Task: estimate the PET-OMat-S (machine-learned potential) result for In2CuPd2 (space group I4/mmm, tetragonal) (remark: without LO-TO splitting).
Answer: highest-frequency Γ mode without LO–TO splitting 156 cm^-1

Task: estimate the HSE06 result for Hf2CrMn (space group Fm-3m) (-3% uniaxial strain along [111]).
Answer: near-Fermi-level density of states (DOS, window half-width ≈ 0.2 eV) 0.291 states/eV per atom, spin polarisation of the electronic states near the Fermi level -66.16 % and largest single-site spin moment (m_max) 3.168 Bohr magnetons

Q: What does WC give for Zn2HgSnS4 (space group I-42m, tetragonal) ((001) biaxial strain, ε = -2%)?
A: The me* is 0.36 mₑ.

Q: What does HSE06 give for InFe2Mn (space group P4/mmm, tetragonal) (remark: doubtful)?
A: The atomic volume is 15.9 Å3/atom.

Q: What does r²SCAN give for Ti2S3 (space group R-3, rhombohedral) (uniaxial ε_[11-20] = +3%, ε⊥ = 0)?
A: The ⟨dNN⟩ is 2.458 Å, the minimum first-shell distance around S is 2.453 Å and the longest S bond length in the first coordination shell is 2.516 Å.

Task: estimate the LDA result for Al6As5Sb (space group Pm, monoclinic).
Answer: hole conductivity effective mass (directional harmonic mean) 0.252 mₑ

Task: estimate the rSCAN result for Ni7Sb (space group Fm-3m, cubic).
Answer: magnetic moment 0.39 μB/atom

Q: What does PBEsol give for BeCd3S2Te2 (space group Pmm2, orthorhombic)?
A: The hole conductivity effective mass (directional harmonic mean) is 0.198 mₑ, the Voigt–Reuss–Hill shear modulus is 18.54 GPa, the Young's modulus (Voigt–Reuss–Hill average) is 50.01 GPa, the ν_VRH is 0.349 and the polycrystalline longitudinal sound velocity is 3.884 km/s.

Task: estimate the PET-MAD-S 1.6 (machine-learned potential) result for Sr4N2FI (space group R-3m, rhombohedral).
Answer: atomic volume 22.9 Å3/atom

Task: estimate the PET-OMat-S (machine-learned potential) result for ZnAg2La4Mg (space group R-3m, rhombohedral) (uniaxial [0001] strain of -0.5%).
Answer: atomic volume 28.5 Å3/atom

Task: estimate the evGW@r²SCAN result for LiAs3O8 (space group C2/m, monoclinic) ((001) biaxial strain, ε = +3%).
Answer: calculated energy band gap 4.41 eV

Q: What does WC give for In5Ni (space group P4/mmm, tetragonal)?
A: The atomic volume is 22.2 Å3/atom.